Task: estimate the r2SCAN result for NSnY3 in Pm-3m.
Answer: density of states at the Fermi level with spin-orbit coupling 0.54 per eV per atom

Q: What does r2SCAN give for B2CaIr3 in P6/mmm?
A: The density of states at the Fermi level with spin-orbit coupling is 0.15 per eV per atom and the cohesive energy including spin-orbit coupling is 6.24 eV per atom.

Q: What does r2SCAN give for Mg2Rh3Ir3B4 in Pm?
A: The density of states at the Fermi level with spin-orbit coupling is 0.18 per eV per atom and the cohesive energy including spin-orbit coupling is 5.74 eV per atom.

Q: What does r2SCAN+rVV10 give for ClCrPo in Pmmn?
A: The density of states at the Fermi level with spin-orbit coupling is 0.28 per eV per atom.

Task: estimate the r2SCAN result for Mo2Ta3 in I4/mmm.
Answer: density of states at the Fermi level with spin-orbit coupling 0.85 per eV per atom

Q: What does r2SCAN give for HgScY in P21/m?
A: The density of states at the Fermi level with spin-orbit coupling is 0.39 per eV per atom.

Q: What does r2SCAN give for AuGe3Sr2Zn4 in P-4m2?
A: The density of states at the Fermi level with spin-orbit coupling is 0.28 per eV per atom.

Q: What does r2SCAN+rVV10 give for NTaTe in R-3m?
A: The density of states at the Fermi level with spin-orbit coupling is 0.27 per eV per atom.

Q: What does r2SCAN+rVV10 give for MoTaTe4 in Pm?
A: The density of states at the Fermi level with spin-orbit coupling is 0.55 per eV per atom.

Q: What does r2SCAN give for Ni2SbZr2 in P4/mbm?
A: The density of states at the Fermi level with spin-orbit coupling is 0.41 per eV per atom.

Q: What does r2SCAN give for Fe2IrNi9 in P4/mmm?
A: The density of states at the Fermi level with spin-orbit coupling is 0.89 per eV per atom and the cohesive energy including spin-orbit coupling is 4.79 eV per atom.

Q: What does r2SCAN give for La6IrGa2 in Amm2?
A: The density of states at the Fermi level with spin-orbit coupling is 0.76 per eV per atom.